DFT results

With optB88-vdW//rev-vdW-DF2, we obtain for the reaction Ru(Me-amd)2(CO)2* → Ru(CH3NC(CH3)NCH2)(Me-amd)(CO)2* + H* on Ru(0001) precovered with 23.9 B per nm² (1.59 nm² cell, Me-amd: N,N'-dimethylacetamidinate) (remark: the same calculation in rev-vdW-DF2 missed its lab check on clean surfaces' barriers; the saddle has no imaginary mode on a rigid slab; the surface itself rearranges; the search may have missed a lower arrangement of the layer; the clean surface was searched harder than the layer; it binds differently on the clean surface) a transition-state energy relative to that on the clean surface, both referenced to the gas phase of 2.09 eV.

With r2SCAN+rVV10//rev-vdW-DF2, we obtain for the reaction MoO2(acac)2* → MoO2(acac)* + acac* on Mo(110) precovered with 1.1 acac per nm² (1.75 nm² cell, acac: acetylacetonate) (remark: the same calculation in rev-vdW-DF2 missed its lab check on clean surfaces' barriers; the barrier may be far too high, as the path may not begin at the reactant's lowest pose; the search may have missed a lower arrangement of the layer; the clean surface's value is doubtful) a transition-state energy relative to that on the clean surface, both referenced to the gas phase of 0.24 eV.

With r2SCAN+rVV10//rev-vdW-DF2, we obtain for the reaction CH3CH2OH* → CH3CH2O* + H* on Rh(111) precovered with 1.9 (MeCp) per nm² (1.57 nm² cell) (remark: the same calculation in rev-vdW-DF2 missed its lab check on clean surfaces' barriers; the slab's lower magnetic state isn't used; it binds differently on the clean surface; the clean surface's cell may differ in width) a transition-state energy relative to that on the clean surface, both referenced to the gas phase of -0.03 eV.

Calculations on the elementary step Si<sub>3</sub>H<sub>8</sub>* → SiH<sub>3</sub>SiH<sub>2</sub>* + SiH<sub>3</sub>* over Ni/Si-terminated NiSi(111) at an iPr-dad precoverage of 0.6 per nm² (1.54 nm² cell, iPr-dad: 1,4-diisopropyl-1,4-diazabutadiene) with rev-vdW-DF2 (remark: this method missed its lab check on clean surfaces' barriers; a lower path, on which other bonds change too, may exist; the clean surface's value is doubtful; the clean surface's cell may differ in width) yield a transition-state energy relative to that on the clean surface, both referenced to the gas phase of -0.09 eV.